* hexagonal YAuGa intermetallic (No. 187): r2SCAN interband ε2 (3 eV) 8.2, interband ε2 (5 eV) 8.6
* Hf4SnS8 (R-3m): r2SCAN reflectance (450 nm) 34 %, reflectance (550 nm) 23 %, reflectance (633 nm) 18 %, reflectance (650 nm) 18 %